Computed values

## the reaction SiH4* → SiH3* + H* on Mo(110) precovered with 6.2 I per nm², 1.12 nm² cell
optB88-vdW//rev-vdW-DF2 results
remark: the same calculation in rev-vdW-DF2 missed its lab check on clean surfaces' barriers; an adsorbed state may be short-lived; the saddle is mainly another motion than the bond's breaking
reverse barrier height, E_b,rev, from products at infinite separation on the surface: 1.12 eV

## OH(ads) → H(ads) + O(ads) on Mo3Si(110) (Si termination) with 17.7 Si nm⁻² preadsorbed, supercell area of 1.35 nm²
r2SCAN+rVV10//rev-vdW-DF2 results
remark: the same calculation in rev-vdW-DF2 missed its lab check on clean surfaces' barriers; the surface itself rearranges; the layer rearranges into a lower form than its reference; the search may have missed a lower arrangement of the layer; the barrier may be too low, as DFT didn't follow the whole path
reverse barrier height, E_b,rev, from products at infinite separation on the surface: 1.83 eV

## reaction Al(N(CH3)2)* → Al* + N(CH3)2* on Al/Rh-terminated RhAl(110) precovered with 4.0 Cl per nm², supercell area of 1.01 nm²
optB88-vdW//rev-vdW-DF2 results
remark: the same calculation in rev-vdW-DF2 missed its lab check on clean surfaces' barriers; the layer rearranges into a higher form than its reference, and a lower one may exist; an adsorbed state may be short-lived; the barrier may be too high, as the path starts above the reactants' lowest state
reverse barrier height, E_b,rev, from products at infinite separation on the surface: 0.34 eV

## elementary step HCHO* → HCO* + H* on the Ru(0001) surface precovered by 3.1 Me-amd nm⁻², 1.59 nm² cell, Me-amd: N,N'-dimethylacetamidinate
RPBE//rev-vdW-DF2 results
remark: an adsorbed state may be short-lived
reverse barrier height, E_b,rev, from products at infinite separation on the surface: 0.12 eV